First-principles data

- CuHfSc2 in P4/mmm: r²SCAN+SOC (remark: doubtful: it includes the strain energy of another functional's geometry) formation energy per atom -0.10 eV per atom
- Ag5Ca6Ir in Cmmm, (010) facet, 7.6 Å slab: HSEsol calculated electronic band gap 0.00 eV
- SnSi5C6 in Pmm2, Ga substituting for Sn, 1 in 6: PBEsol (remark: doubtful) energy of substitution -0.53 eV
- Al12Nb2TiW in Cmm2: HSE06 DOS within ~0.4 eV of E_F 0.139 states/eV per atom